Pb2ZnSnSe4 (P2/m) by r²SCAN → mean distance between the zinc site and the 6 closest atoms 2.799 Å
Pb3Sn2ZnTe6 (No. 12) by r²SCAN → mean distance between the zinc site and the 6 closest atoms 2.991 Å
ZnHgBi2As2 (Pm) by PBEsol → mean distance between the zinc site and the 6 closest atoms 2.809 Å
ZnPb5Se6 (C2/m) by r²SCAN → mean distance between the zinc site and the 6 closest atoms 2.778 Å
ordered Ba1.5Sr0.5ZnS3 (No. 8) by r²SCAN → mean distance between the zinc site and the 6 closest atoms 2.775 Å
Pb2ZnSn3Se6 (No. 12) by r²SCAN → mean distance between the zinc site and the 6 closest atoms 2.818 Å
ordered PbZnSe0.5S0.5Te (No. 6) by HSE06 → mean distance between the zinc site and the 6 closest atoms 3.007 Å
Pb3ZnTe4 (No. 12) by r²SCAN → mean distance between the zinc site and the 6 closest atoms 2.966 Å